La4FeSb2S10 (Pbcm) by revPBE+D3 -> E<sub>form</sub> -1.6 eV atom⁻¹
Mn5Si3-type Zr<sub>5</sub>Si<sub>3</sub> (P6<sub>3</sub>/mcm) by BEEF-vdW, with its ensemble's spread -> E<sub>form</sub> -0.8 eV atom⁻¹ [observed: formation enthalpy = -138 kcal/mol (298 K)]
Li<sub>2</sub>GeO<sub>3</sub> (Cmc2<sub>1</sub>) by HSE06 -> E<sub>form</sub> -2.0 eV atom⁻¹
alpha-LiFePO<sub>4</sub> by r²SCANh -> E<sub>form</sub> -2.3 eV atom⁻¹ [observed: formation enthalpy = -1616 kJ/mol (triphylite, 298 K)]
Cs<sub>2</sub>SnI<sub>6</sub> (Fm-3m) by vdW-DF3-opt2 -> E<sub>form</sub> -0.9 eV atom⁻¹
A15 V<sub>3</sub>Si (Pm-3n) by r²SCAN+D3 -> E<sub>form</sub> -0.5 eV atom⁻¹ [observed: formation enthalpy = -154.9 kJ/mol (cubic)]
Na3WO4Cl (P4/nmm) by HSE06, corrected for spin-orbit coupling -> E<sub>form</sub> -2.1 eV atom⁻¹
CsSCN (Pnma) by revTPSS -> E<sub>form</sub> -0.5 eV atom⁻¹ [observed: formation enthalpy = -50 kcal/mol (298 K, thiocyanate)]
rock-salt ThN (Fm-3m) by PET-OMATPES (a learned potential that was trained on r²SCAN), at its own relaxed structure and not DFT's -> E<sub>form</sub> -1.7 eV atom⁻¹ [observed: formation enthalpy = -93.5 kcal/mol (single crystal, 298 K)]
alpha-WSi<sub>2</sub> by optB86b-vdW -> E<sub>form</sub> -0.3 eV atom⁻¹ [observed: formation enthalpy = -94.1 kJ/mol, or -0.325 eV/atom (298 K)]
LaRu<sub>4</sub>P<sub>12</sub> (Im-3) by revTPSS -> E<sub>form</sub> -0.7 eV atom⁻¹
CsYTe<sub>3</sub>O<sub>8</sub> (R-3) by vdW-DF-cx -> E<sub>form</sub> -1.8 eV atom⁻¹
parascandolaite (KMgF<sub>3</sub>) by rVV10 -> E<sub>form</sub> -3.5 eV atom⁻¹
hexagonal HfB<sub>2</sub> by HSE06 -> E<sub>form</sub> -1.1 eV atom⁻¹ [observed: formation enthalpy = -80 kcal/mol (298 K)]
Ba<sub>5</sub>(BO<sub>3</sub>)<sub>3</sub>F (Pnma) by revPBE -> E<sub>form</sub> -2.8 eV atom⁻¹
sursassite (Mn<sub>2</sub>Al<sub>3</sub>Si<sub>3</sub>O<sub>11</sub>(OH)<sub>3</sub>) by r²SCAN+rVV10 -> E<sub>form</sub> -2.7 eV atom⁻¹